Simulation summary

formula & symmetry & case & theory & work function φ [eV] \\
\hline
Nb2N3 & P-3m1 & (10-10) surface, 5.2 Å film & GGA-PBEsol & 3.85 \\